Calculated properties

isolated Ti adatom on Ir(110)
functional: GGA-PBEsol
shortest distance to an Ir atom at the most stable adsorption site: 2.44 Å
Δz from the clean surface's topmost atom, at the most stable binding site: 1.24 Å
Bader charge at the most stable site: 1.30 e
abs(ms) of the adatom from Hirshfeld partitioning, lowest-energy adsorption site: 0.00 μ_B